Computed values

DD-PBE0 on HSE06 geometries run on wurtzite AlN in P63mc, Pd on Al's site, charge +1, spin 1, about C3v symmetry, nucleus: Al with 4 N at 1.88 to 1.98 Å, 4.82 Å from the atom with the most spin (remark: the isotropic part lacks core polarization) finished: isotropic component of the aluminum-27 hyperfine interaction = 0.15 MHz, axial part b of the aluminum-27 hyperfine interaction (A∥ = A_iso + 2b) = 0.21 MHz